{"formula": "pristine Pd(111)", "case": "ordered monolayer of the amine C6H7N (R-NH2 → RNH2*, R = phenyl)", "xc": "BEEF-vdW on rev-vdW-DF2 geometries", "remark": "not checked against measurements; r2SCAN+rVV10's magnetism here may be an artefact; a small difference, which magnifies errors; at one density or more, not every molecule is bonded to the surface; at one density or more, without spin, though the layer may be magnetic", "reaction energy ΔEr per molecule inserted into the monolayer (from 4.36 to 5.09 molecules/nm², negative if downhill) [eV]": 0.8}
{"formula": "clean wurtzite ZnO(10-10) slab", "case": "ordered monolayer of the phosphonic acid C6H6F9O3P (R-PO(OH)2 → RPO3H* + H*, R = 1H,1H,2H,2H-perfluorohexyl, H* on a surface anion)", "xc": "r²SCAN+rVV10 on rev-vdW-DF2 geometries", "remark": "not checked against measurements; a small difference, which magnifies errors", "reaction energy ΔEr per molecule inserted into the monolayer (from 1.99 to 2.39 molecules/nm², negative if downhill) [eV]": -3.7, "reaction energy ΔEr per molecule inserted into the monolayer (from 2.39 to 2.98 molecules/nm², negative if downhill) [eV]": -4.3}
{"formula": "pristine AlN(10-10)", "case": "ordered monolayer of the carboxylic acid C13H26O2 (R-COOH → RCOO* + H*, R = dodecyl, H* on a surface anion)", "xc": "r²SCAN+rVV10 on rev-vdW-DF2 geometries", "remark": "not checked against measurements; a small difference, which magnifies errors", "reaction energy ΔEr per molecule inserted into the monolayer (from 2.59 to 3.24 molecules/nm², negative if downhill) [eV]": -6.0, "reaction energy ΔEr per molecule inserted into the monolayer (from 3.24 to 4.32 molecules/nm², negative if downhill) [eV]": -3.2}
{"formula": "pristine Al(111)", "case": "ordered monolayer of the sulfonic acid C4H10O3S (R-SO3H → RSO3* + ½ H2, R = butyl)", "xc": "r²SCAN+rVV10 on rev-vdW-DF2 geometries", "remark": "not checked against measurements; a thicker slab binds a little more weakly; a small difference, which magnifies errors", "reaction energy ΔEr per molecule inserted into the monolayer (from 3.63 to 4.15 molecules/nm², negative if downhill) [eV]": -2.5, "reaction energy ΔEr per molecule inserted into the monolayer (from 4.15 to 4.84 molecules/nm², negative if downhill) [eV]": -1.5}
{"formula": "bare GaN(10-10)", "case": "ordered monolayer of the thiol C6H5F9S (R-SH → RS* + H*, R = 1H,1H,2H,2H-perfluorohexyl, H* on a surface anion)", "xc": "BEEF-vdW on rev-vdW-DF2 geometries", "remark": "not checked against measurements; a small difference, which magnifies errors", "reaction energy ΔEr per molecule inserted into the monolayer (from 2.03 to 2.43 molecules/nm², negative if downhill) [eV]": -2.6, "reaction energy ΔEr per molecule inserted into the monolayer (from 2.43 to 3.04 molecules/nm², negative if downhill) [eV]": -3.6}
{"formula": "unpassivated (110) face of rutile-structured TiO₂", "case": "ordered monolayer of the sulfonic acid C8H18O3S (R-SO3H → RSO3* + H*, R = octyl, H* on a surface anion)", "xc": "BEEF-vdW on rev-vdW-DF2 geometries", "remark": "not checked against measurements; sensitive to the slab's thickness; a small difference, which magnifies errors; at one density or more, not every molecule is bonded to the surface; at one density or more, protons moved, so the layer isn't quite the equation's product", "reaction energy ΔEr per molecule inserted into the monolayer (from 3.49 to 5.23 molecules/nm², negative if downhill) [eV]": -0.9}